According to r2SCAN, C40 tantalum disilicide has a ΔEf of -0.46 eV atom⁻¹. As measured, it has a formation enthalpy of -0.403 eV/atom (298 K).
At the r²SCANh level, Ag7TaS6 in Pc shows a magnetic moment of 0.00 μ_B/atom.
According to r2SCAN, Cu3Au-type Pt₃Cd has a B0 of 210 GPa.
At the r2SCAN level, an interstitial P atom (Pᵢ) in rhombohedral Sc₄HfN₄ in R3̄m shows a single-atom phosphorus binding energy in the host of 2.70 eV, a volume change on inserting one P atom of 15.7 Å^3 and a change in total magnetic moment of the cell on adding one P atom of 0.00 μ_B.